First-principles data

r2SCAN gives trigonal SrTiV2O8 (space group P-3m1) ((11-20)-plane biaxial strain: +3.6%, cell clamped out of plane) (remark: doubtful) a hole mass (harmonic mean over directions) of 2.194 m_e.

r2SCAN predicts that orthorhombic CaAg2AlSe4 (space group I222) has a formation energy of -0.91 eV/atom.